According to DFT (PBE), orthorhombic Sr$_{4}$In$_{2}$PN in Amm2 (+2% [100] uniaxial strain) has a maximum distance from P to its first-shell neighbors of 2.985 Å and a ⟨ε$_{⊥}$⟩ of -0.589 %.
At the DFT (PBEsol) level, sarcopside-type Ni$_{3}$P$_{2}$O$_{8}$ in P2$_{1}$/c (at 9 GPa) shows a maximum distance from P to its first-shell neighbors of 1.600 Å and a volume strain ε$_{V}$ of -6.764 %.